Calculated properties

Calculations on beryllium vanadium oxide (BeV2O6) (space group I-42d) (temperature: 800) with PET-MAD corrected by r²SCAN, by classical dynamics yield a mean linear thermal expansion from 300 to 800 K of -7.0 10⁻⁶/K.